Compound & Space group & System & Theory & Remark & Result \\
\hline
bare Ru(0001) & - & tricarbonyl(2,3-dimethylbutadiene)ruthenium adsorbed on a full inhibitor layer of butanal (bound by butanal → C4H7O* + ½ H2; 3.8 per nm²), 1.57 nm² cell & optB88-vdW//r2SCAN+rVV10 & not checked against measurements & adsorption energy of the intact molecule, negative when bound -0.75 eV \\
cubic diamond (C) & - & Be_C, net spin 1 μB at charge -1 and 0 μB at charge -2 & HISS & such values missed their lab check & emission linewidth at 0 K for electron capture by the -1 charge state 0.55 eV; luminescence band width at 0 K for capture of a hole by the defect with charge -2 0.50 eV \\
gaseous AlMe2(NMe2)⁺ & - & doublet, cation of: (dimethylamido)dimethylaluminium & ωB97X-D3(BJ) & - & charge on the Al atom from Hirshfeld population analysis (HPA) 0.70 e; q_Hirshfeld per Me ligand -0.09 e; dimethylamido ligand charge (Hirshfeld) 0.48 e; Hirshfeld spin density on Al 0.05; Hirshfeld spin population ρ_spin of each coordinated methyl group 0; Hirshfeld ρ_spin(NMe₂) 0.95 \\
Σ3 (110) twist grain boundary in CsCl-type NiAl & - & - & DFT-PBEsol & not checked against measurements & work of separation (W_sep) 3.11 J/m2 \\
gas-phase dissociation GaH3(thf) → GaH3 + THF & - & thf: tetrahydrofuran & ωB97M-V//ωB97X-D3(BJ) & not checked against measurements & BDE(0 K) 0.70 eV \\
sapphire (Al2O3) & - & Si_Al, charge +1, no free-carrier scattering, averaged over directions & HSE06 (partly with r2SCAN force constants) + T-matrix and Boltzmann transport & the same calculation in r2SCAN missed its lab check on dopants that give free carriers; the defect's scattering is probably a little low & lattice thermal conductivity at 300 K for a defect concentration of 1 × 10¹⁷ cm⁻³ 37.3 W/m-K; phonon thermal conductivity at 300 K and a defect density of 1 × 10¹⁸ cm⁻³ 37.3 W/m-K; phononic thermal conductivity at 300 K with 1 × 10¹⁹ defects per cubic centimetre 37.2 W/m-K; lattice thermal conductivity at 300 K for a defect concentration of 1 × 10²⁰ cm⁻³ 36.0 W/m-K; 300 K lattice thermal conductivity at a defect density of 1E21 cm-3 29.8 W/m-K \\
reaction H2O + SiH2(OH)(SiH3) → SiH2(OH)2 + SiH4 in aqueous solution & - & undissociated molecules at 1 mol/L in pure water, no explicit solvent & ωB97M-V/C-PCM//B3LYP-D4 & checked against only a few measurements & free energy of reaction ΔGr (T = 25 °C) -123.4 kJ/mol \\
Mo(110) surface with a 1/2 ML (2×1) oxygen overlayer in threefold sites & - & N atom (in C2H8NSi; bonded to 2 C and Si, and to Mo of the surface) of reacted SiH3(NMe2) (split into C2H8NSi (on Mo and O) and H (on Mo)), coverage 0.89 per nm² & r2SCAN ΔSCF on r2SCAN+rVV10 geometries & its lab check passed, but had no case like this; other products may be lower & binding energy of the N 1s photoemission line (zero at the Fermi level, calibrated using one measured line) 399.24 eV \\
Si(100)-(2×1), with one H on each dimer atom & - & etch step H2O2(g) → H2O (near the surface, with no covalent bond to it) + O (on the site's own Ge and its neighbour Si), with the surface's Ge-Si (the named bond) parted (the first reaction of H2O2 near the Ge-Si dimer bond of (*Si)2(*SiH)GeH; Ge in place of the reacting Si atom), 1.18 nm² cell & RPBE//r2SCAN+rVV10 & not checked against measurements & binding energy of the reactant on the surface before reaction (negative if bound) 0.09 eV; reaction energy relative to the separated reactants -3.89 eV \\
wurtzite-structure AlN with 8.33% of its cation sites occupied by Lu & - & (0001) film at +1% biaxial strain, one quasi-random Al44Lu4N48 cell, lowest unconstrained path found for polarization reversal in 48 formula units & DFT (r2SCAN) & not checked against measurements & transition-state energy for polarization switching, relative to the initial polar state 73.6 meV per formula unit \\
CO2 adsorbed on the Pt(111) surface & - & - & r2SCAN+rVV10//rev-vdW-DF2 & the same calculation in rev-vdW-DF2 missed its lab check on binding energies & harmonic Gibbs free energy of adsorption at 10 Pa and 200 °C 0.68 eV; harmonic Gibbs free energy of adsorption at 10 Pa and 300 °C 0.87 eV; harmonic Gibbs free energy of adsorption at 10 Pa and 400 °C 1.05 eV \\
an O vacancy holding two H in amorphous In-Ga-Zn oxide (In:Ga:Zn = 2:3:1) & - & - & HISS & a learned potential made the glass; not checked against measurements; in r2SCAN it would probably ionise first at some sites & standard deviation of the minimum single-jump activation energy across sites (H hopping among metals, charge 0) 0.62 eV \\
non-crystalline InGaZnO4 with 6.9 surface OH per nm² & - & reaction O-H* + Si2Cl6 → O-Si(SiCl3)Cl2* + HCl (first ligand exchange; SiCl3 = trichlorosilyl), 1.16 nm² cell & transition-state theory on r2SCAN+rVV10 & this method missed its lab check on barriers; a barrierless path may exist; a more strongly bound state lies off this path; one patch of a glass that a learned potential made; the products lie above the transition state & log10 of the rate constant in s⁻¹ from the adsorbed state at 100 °C 7.6; log10 of the rate constant in s⁻¹ from the adsorbed state at 200 °C 8.6; log10 of the rate constant in s⁻¹ from the adsorbed state at 300 °C 9.3; log10 of the rate constant in s⁻¹ from the adsorbed state at 400 °C 9.8 \\
second saddle point along the reaction path for Zr–O bond rupture by HCl in water-solvated Zr(OH)2F-OZr(OH)3 (cluster model for ZrO2) & - & 3 further explicit waters, etchant at 1 mol/L, its parts already together, a path on which the metal first binds the new group; at this point: Zr-O breaks & ωB97M-V/SMD//B3LYP-D4 & - & Wiberg bond index of the Zr–O bond to the leaving group 0.04; q_IAO(central Zr) 1.74 e; IAO atomic charge on the departing O atom -0.81 e \\
gas-phase reaction ZnMe(acac) → Zn(acac) + Me & - & acac: acetylacetonato & a collision-limit estimate on ωB97M(2)//PBE0-D3(BJ) & not checked against measurements & maximum possible log10 k∞ at 200 °C, k∞ in s⁻¹ -16.9; maximum possible log10 k∞ at 300 °C, k∞ in s⁻¹ -10.8; maximum possible log10 k∞ at 400 °C, k∞ in s⁻¹ -6.5 \\
Ir(C2H4)2(acac)/purge/N2H4/purge cycle for thermal ALD of Ir on Ir(111) & - & doses: 10 Pa for 2 s then 100 Pa for 10 s, with 5 s purges, acac: acetylacetonate & a mean-field microkinetic model on optB88-vdW//rev-vdW-DF2 (worse than guessing on published processes) & this model missed its lab check; the model has no sink for the precursor's carbon, so any that stays limits growth; unlimited, CVD-like growth from an endless supply of gas, with solid C favoured & net GPC (Ir, 400 °C) 4.0 atoms/nm² \\
single In atom on suspended single-layer 1T-PtS2 with one V_S in the top face & - & where it lands from above & r2SCAN+rVV10 & this method missed its lab check & height relative to the layer mid-plane (negative below) 2.42 Å \\
wurtzite AlN & P63mc, hexagonal & Sc_Al–H_i complex, charge +1, Cs symmetry, local vibrational mode: the 3rd highest of 3, a bend or wag of H across its bond to N & DFT (r2SCAN) & - & ω_harm 979 cm⁻¹ \\
neutral Na atom interacting with a neutral Mn atom in vacuum & - & lowest electronic state found, positive if the Mn end is positive & scalar-relativistic r2SCAN & - & net electric dipole at a pair distance of 0.15 Å -0.08 D; net electric dipole at a pair distance of 0.2 Å 0.57 D; net electric dipole at a pair distance of 0.25 Å 0.88 D; net electric dipole at a pair distance of 0.3 Å 0.81 D; net electric dipole at a pair distance of 0.35 Å 3.07 D; net electric dipole at a pair distance of 0.4 Å 2.89 D \\
Hf-doped SnO2 (P42/mnm, 4.17% of Sn sites substituted, 1.1×10²¹ cm⁻³) & - & periodic array of neutral dopants, at the undoped r2SCAN lattice, site symmetry mmm & DFT (r2SCAN) & not checked against measurements & mean bond distance between the hafnium atom and its first neighbours 2.070 Å; minimum nearest-neighbour distance of Hf 2.068 Å; longest bond length around Hf 2.071 Å; Hf displacement from the substitutional site 0.00 Å; average bond length of the replaced host atom before doping 2.064 Å \\
dissociation of adsorbed SiH2I2 into SiH2I* and I* on Si-terminated NbSi2(10-12) & - & - & RPBE//rev-vdW-DF2 & an adsorbate has partly split; it probably has a faster way to split & activation barrier relative to the adsorbed reactant 0.06 eV \\
non-crystalline SiO2 with 4.1 surface OH groups per square nanometer & - & reaction OH* + MeSH → SMe* + H2O (MeSH = methanethiol), 1.45 nm² cell, gas at 10 Pa & transition-state theory on r2SCAN+rVV10 & this method missed its lab check on sticking probabilities; one patch of a glass that a learned potential made; the adsorbed and transition states count from slightly different forms of the surface; the reference surface relaxed to a lower form; the slab has a lower form & log10 of the net turnover frequency in s⁻¹ at 150 °C, neglecting competing reactions -13.3; log10 of the net turnover frequency in s⁻¹ at 250 °C, neglecting competing reactions -10.9; log10 of the net turnover frequency in s⁻¹ at 350 °C, neglecting competing reactions -9.2; log10 of the net turnover frequency in s⁻¹ at 450 °C, neglecting competing reactions -8.0 \\
3C-SiC & F-43m, cubic & N_i, 3C polytype, charge +2, spin 1/2, about C2v symmetry, nucleus: Si with 4 C at 1.86 to 1.89 Å, 4.38 Å from the atom with the most spin, mean of 4 alike & hybrid DFT (HSE06) & the isotropic part lacks core polarization & ²⁹Si A-tensor principal component of least magnitude -3.91 MHz; middle principal silicon-29 HFC value by magnitude -3.96 MHz; ²⁹Si HF tensor principal value Aii (largest in magnitude) -7.08 MHz \\
dissociation of adsorbed BBB into B2* and B* on Al-terminated Al3Ta(110) & - & - & harmonic transition-state theory on RPBE//rev-vdW-DF2 & - & 200 °C forward rate constant, log10(k/s⁻¹) -4.6; 300 °C forward rate constant, log10(k/s⁻¹) -1.5; 400 °C forward rate constant, log10(k/s⁻¹) 0.7; log10 of the reverse rate coefficient in s⁻¹ per surface site at 300 °C, for unit coverages of the reacting species 6.7 \\